DFT results

ScTaNi2Al2 (C2/m)
functional: DFT-r2SCAN
E_form: -0.5 eV per atom

yttrium orthoscandate (R3c, No. 161)
functional: DFT-r2SCAN
E_form: -3.8 eV per atom

DyTcB2 (Pnma)
functional: DFT-r2SCAN
E_form: -0.6 eV per atom

ZnHg2MgS4 (Pmn2_1, No. 31)
functional: DFT-r2SCAN
E_form: -0.8 eV per atom

GaPrSi (P-6m2, No. 187)
functional: DFT-r2SCAN
E_form: -0.8 eV per atom

Pt3In2 (P63/mmc)
functional: DFT-r2SCAN
E_form: -0.6 eV per atom

TaSrN2 (R-3m, No. 166)
functional: DFT-r2SCAN
E_form: -1.2 eV per atom

Al3Os4Ta (P4/mmm, No. 123)
functional: DFT-r2SCAN
E_form: -0.6 eV per atom

Ti3ZrCdCa3O12 (P2, No. 3)
functional: HSEsol
E_form: -3.2 eV per atom

Be3V2Si (P6_3/mmc, No. 194)
functional: DFT-r2SCAN
E_form: -0.5 eV per atom

rhodium orthovanadate (I4_1md, No. 109)
functional: DFT-r2SCAN
E_form: -1.8 eV per atom

B2 nickel monoaluminide (Pm-3m, No. 221)
functional: DFT-r2SCAN
E_form: -0.7 eV per atom
observed: formation enthalpy = -118.5 kJ/mol (β)